Computed values

Calculations on the reaction O-H* + Hf(MeCp)2Me(OMe) → O-Hf(MeCp)2(OMe)* + CH4 (first ligand exchange) on α-cristobalite SiO2(101) with 4.9 Q3 silanols (single Si-OH) per nm² (slab model with a 1.63 nm² lateral cell) with r2SCAN+rVV10 yield a TS distance between the H and C atoms that become bonded of 1.35 Å, a TS distance between the Hf and O atoms that become bonded of 3.38 Å, a R(O-H) in the transition-state geometry, bond broken of 1.29 Å, a R(Hf-C) in the transition-state geometry, bond broken of 2.39 Å and a lower bound on ν‡ (imaginary mode, absolute value) of 1058 cm⁻¹.
Calculations on the reaction O-H* + Hf(MeCp)2Me(OMe) → O-Hf(MeCp)2(OMe)* + CH4 (Hf(MeCp)2Me(OMe) = methoxo(methyl)bis(methylcyclopentadienyl)hafnium) on Cu2O(100) with a bridging OH density of 5.6 nm⁻², as a model of the native oxide on Cu (1.43 nm² of surface per supercell) with r2SCAN+rVV10 yield a H–C separation at the saddle point for the bond that forms of 1.53 Å, a Hf–O separation at the saddle point for the bond that forms of 2.27 Å, an O–H separation at the saddle point for the bond that breaks of 1.09 Å, a Hf–C separation at the saddle point for the bond that breaks of 2.64 Å and a lower limit on the imaginary-mode wavenumber at the TS of 337 cm⁻¹.